At the HSE06 ΔSCF on r2SCAN+rVV10 geometries level, a Sn atom (in C6H18N3Sn; bonded to 3 N) of reacted Sn(NMe2)4 (split into C6H18N3Sn (on In) and C2H6N (on P)) on clean InP(110) (coverage 0.68 per nm²) (remark: its lab check passed, but had no case like this; its calibration, in a metal, may not carry over; other products may be lower) shows a core-level Sn 3d5/2 binding energy (from the vacuum level of the adsorbate-free surface, calibrated to one measured line) of 490.59 eV. At the ωB97M-V with measured sublimation enthalpies level, the reaction Rh(hfac)(CO)2(g) + 7/4 O3(g) → Rh(s) + 5/4 CF4(g) + 23/4 CO(g) + 7/4 O2(g) + HF(g) (hfac: hexafluoroacetylacetonate) (remark: this method missed its lab check) shows a reaction enthalpy at 298 K of -5.57 eV. According to ωB97M-V//ωB97X-D3(BJ), the gas-phase ligand exchange TaHBr4 + SiH4 → TaH2Br3 + SiH3Br (remark: not checked against measurements) has a reaction enthalpy at 298 K of 53.8 kJ/mol, a Gibbs energy of reaction at 100 °C and 1 bar of 45.8 kJ/mol, a Gibbs energy of reaction at 200 °C and 1 bar of 43.3 kJ/mol, a Gibbs energy of reaction at 300 °C and 1 bar of 40.7 kJ/mol and a Gibbs energy of reaction at 400 °C and 1 bar of 38.0 kJ/mol. At the r²SCAN level, the hydrogen-sulfur pair (H_i–S_C) in diamond (carbon) (charge +1, C3v symmetry, local vibrational mode: the highest of 2, mainly a stretch of S-H) shows a share of the mode's kinetic energy (on the defect's H) of 0.98, a share of the mode's kinetic energy (on an S 1.27 Å from the defect's H) of 0.02 and an angle of the motion from a ⟨111⟩ direction (for the defect's H) of 0 degrees. According to r2SCAN with half a core hole, an O atom (neighbours Zn at 2.04 Å (which has 4 O), In at 2.17 Å (5 O), In at 2.18 Å (5 O), In at 2.50 Å (5 O); 2.21 Å from the defect) at an O vacancy (charge +2; the missing O was bonded to 3 In and 1 Zn; nearest metals Zn at 2.1 Å, In at 2.4 Å, In at 2.5 Å, In at 3.0 Å and Zn at 3.7 Å) in amorphous indium zinc oxide with an atomic In:Zn ratio of 2:1 (1 eV broadening, energy scale calibrated to ZnO's measured peak) (remark: not checked against measurements; a learned potential made the glass; includes a lasting rearrangement of the glass) has a peak cross-section of the O K-edge absorption (1st of 3 peaks) of 1.10 Mb, a peak cross-section of the O K-edge absorption (2nd of 3 peaks) of 0.97 Mb and a peak cross-section of the O K-edge absorption (3rd of 3 peaks) of 0.73 Mb. According to HISS, the •Si≡O3 defect near the SiO2/Si(001) interface (3.1 Å into the amorphous SiO2 from interface 1, total charge 0, reaction: Si• + NH3 → Si-NH2 + H) (remark: one path at one site in one model; the bonds that change differ from those named; the products have a lower arrangement; not checked against measurements) has an energy of the final state relative to the neutral dangling bond alone and NH3 in the gas of -0.34 eV. At the r²SCAN level, the vacancy-antimony pair (V_Si–Sb_Si) in zinc blende Si0.5Ge0.5 (an ordered alloy, net spin 0 μB at charge +1 and 1 μB at charge 0) (remark: the same atoms are lower as another defect; the spin is unsure; this method missed its lab check) shows a transition level above valence band (+1/0) of 0.10 eV and a transition level below conduction band (+1/0) of 0.67 eV. At the HSE06 level, Mo on Ga's site in luzonite Ga3AlAs4 [P-43m] (an ordered alloy) (remark: less sure for a partly filled d or f shell) shows a transition level above valence band (+1/0) of 0.85 eV, a transition level below conduction band (+1/0) of 0.82 eV, a transition level above valence band (0/-1) of 1.37 eV and a transition level below conduction band (0/-1) of 0.31 eV. According to HISS, Si on C's site near the interface of nitrided SiO2 on the polar faces of 4H-SiC (3.1 Å into the 4H-SiC from interface 2, the C face, (000-1), of 4H-SiC against nitrided SiO2, at a site bonded to 4 Si) (remark: one site in one model; includes a wider rearrangement of the stack; not converged with the cell's size; a broken-symmetry spin state; the same calculation in HSE06 missed its lab check) has an effective correlation energy U (charge +3) of 0.11 eV and an effective correlation energy U (charge +2) of -0.27 eV. At the rev-vdW-DF2 on r2SCAN+rVV10 geometries level, the reaction W-O + H2S → W-SH + H-O of one molecule with one W-O bond in WO3 glass (at one 1.93 Å bond picked as typical, with the attacked W bonded to 6 O, and the leaving O to 2 W at an angle of 109° to the bond) (remark: barely checked against measurements; a learned potential made the glass; its cells are open ones, with large voids; probably about 0.2 eV too low, to judge by coupled cluster on molecules; the search is unsure in glasses with a metal; the attacked bond doesn't fully break; a higher saddle may lie on the way) shows a transition-state energy (relative to the free gas and the empty glass) of 0.65 eV and an activation barrier (from the molecule's lowest state beside the bond) of 1.11 eV. According to r²SCAN, zirconium [#194] (in shear on (0001) along [1-100], other stresses relaxed) has a volume change (at 17.5% shear strain) of -0.9 %, a volume change (at 19.2% shear strain) of -1.1 % and a volume change (at 21% shear strain) of -1.2 %. At the LAK on r2SCAN geometries level, a Ga atom (bonded to 4 O; 2.80 Å from the defect) at interstitial H (charge -1; as a hydroxyl; nearest metals Ga at 2.5 Å, Ga at 2.6 Å, In at 2.8 Å, Ga at 2.8 Å and Ga at 3.6 Å) in amorphous phase of In-Ga-Zn-O with 1:4:1 cation stoichiometry (remark: such values missed their lab check; a learned potential made the glass; metals trap two of the electrons, and in HSE06 such forms are almost never as stable as charge +1) shows a quadrupole coupling C_Q of ⁷¹Ga of 14.2 MHz. According to r²SCAN, an O atom (bonded to 4 In; 3.10 Å from the defect) at an O vacancy (charge 0; the missing O was bonded to 3 In; nearest metals In at 1.7 Å, In at 1.8 Å, In at 2.1 Å, In at 3.5 Å and In at 3.8 Å) in amorphous indium zinc oxide with an atomic In:Zn ratio of 5:1 (remark: such values missed their lab check; a learned potential made the glass; it may ionize in a larger cell) has a quadrupole coupling C_Q of ¹⁷O of -2.48 MHz and a field-gradient asymmetry η of 0.89. According to rev-vdW-DF2, an ordered monolayer of the phosphonic acid C10H6F17O3P (R-PO(OH)2 → RPO3H* + H*, R = 1H,1H,2H,2H-perfluorodecyl, H* on a surface anion) on unpassivated (110) face of rutile-structured GeO2 (3.74 molecules per nm², 2 per cell) (remark: sensitive to the slab's thickness; a proton has passed between the heads, so the equation gives their average form) has a number of gauche bonds in the tails of 1 per cell, a mean number of bonds to the surface of 1.5 per molecule and a mean bond length from the molecule's O to the surface's Ge of 1.93 Å. At the r2SCAN+rVV10//rev-vdW-DF2 level, HCl on δ-Ni2Si(100) in the b < a < c setting, Ni-terminated, precovered with Cl (5.7 nm⁻²) (1.05 nm² cell) (remark: the same calculation in rev-vdW-DF2 missed its lab check on clean surfaces; an adsorbed state may be short-lived) shows an adsorption energy (negative if bound) of -0.91 eV. At the PBEsol ΔSCF on r2SCAN+rVV10 geometries level, a Br atom (bonded to Ti, and to 2 Ru of the surface; Br-Ti 2.61 Å, Br-surface Ru 2.60 to 2.75 Å) of intact adsorbed TiBr4 on Ru(0001) with one hcp-bound O atom per four top-layer Ru atoms (2×2 periodicity) (coverage 0.99 per nm²) (remark: not checked against measurements; partly dissociated, with a bond stretched by over 18%; at best metastable, as a reacted form is lower; a bond of the surface opens) shows a core-level Br 3d5/2 binding-energy shift (relative to Br bonded to Ti in gaseous TiBr4, after adding the adsorbate-free surface's work function) of -1.27 eV.